According to r2SCAN meta-GGA, La₃CuSnS₇ (No. 173) has a clamped-ion dielectric permittivity ε(∞) of 6.79, a frequency of the lowest Γ-point optical mode of 46 1/cm, a highest zone-centre vibrational frequency including the LO shift of 395 1/cm and a mean polar phonon frequency of 105 1/cm.
According to r2SCAN meta-GGA, rubidium dibromoiodate (RbIBr₂) (No. 62) has a clamped-ion dielectric permittivity ε(∞) of 3.91.
At the r2SCAN meta-GGA level, iodine dioxide fluoride (IO₂F) (No. 5) shows a clamped-ion dielectric permittivity ε(∞) of 3.55, a frequency of the lowest Γ-point optical mode of -193 1/cm and a highest zone-centre vibrational frequency including the LO shift of 910 1/cm.
At the r2SCAN meta-GGA level, double perovskite lanthanum magnesium titanate shows a clamped-ion dielectric permittivity ε(∞) of 4.81, a lowest optic-mode frequency ω_opt,min of 87 1/cm and a highest zone-centre vibrational frequency including the LO shift of 711 1/cm.